According to r²SCAN+rVV10, the reaction In-O-H* + Zr(NMe2)4 → In-O-Zr(NMe2)3* + HNMe2 (next cycle's ligand exchange; following O-H* + InMe3 → O-InMe2* + CH4 and then O-InMe2* + H2O → O-InMe(OH)* + CH4 and then O-InMe(OH)* + H2O → O-In(OH)2* + CH4; the grafted In is bonded to one O and one OH of the surface) on SiO2(101) (α-cristobalite, 4.9 single silanols/nm²) (periodic cell with a 1.63 nm² cross section) (remark: not checked against measurements; the starting surface has a lower form) has an energy of adsorption of the unreacted species (exothermic taken as negative) of -2.35 eV, a reaction energy from separated reactants to separated products of -1.51 eV, an energy of the separated products relative to the separated reactants for the best site identified of -1.79 eV, a reaction energy ΔE_r before product desorption, referenced to the separated reactants of -2.98 eV and a ΔE_des (gaseous product) of 1.46 eV.